First-principles data

CsK2O (P-1); r²SCAN+rVV10; elastic constant (C24) -0.4 GPa; elastic constant (C25) -0.2 GPa; elastic constant (C26) 0.0 GPa; elastic constant (C34) 0.3 GPa; elastic constant (C35) 0.2 GPa; elastic constant (C36) -0.1 GPa
Cu2ZnSnTe2Se2 (Fmm2); r²SCAN+rVV10; elastic constant (C44) 33.6 GPa; elastic constant (C55) 33.6 GPa; elastic constant (C66) 14.9 GPa
AlNi4Si3 (R3); DFT (r2SCAN); elastic constant (C15) 3.9 GPa
Ni3O16Te2Ti3 (Cm); r²SCAN+U; elastic constant (C44) 44.6 GPa; elastic constant (C55) 53.9 GPa; elastic constant (C66) 64.4 GPa; elastic constant (C15) 15.8 GPa; elastic constant (C25) 7.4 GPa; elastic constant (C35) 14.8 GPa